Computed values

Formula & Symmetry & Case & Functional & Hole effective mass mh* harmonically averaged over directions [m_0] & Energy relative to the unstrained structure [meV atom⁻¹] & ⟨σ∥⟩ (tension positive) [GPa] \\
\hline
GeSi2N4 & P21/m & +3% biaxial strain parallel to (001), zero out-of-plane strain & GFN1-xTB (tight binding) & 2.125 & 24.64 & 10.45 \\